Calculated properties

## HfMnAs [No. 62]
DFT (r2SCAN) results
shortest Mn–As bond length: 2.49 Å
shortest Hf–As bond length: 2.72 Å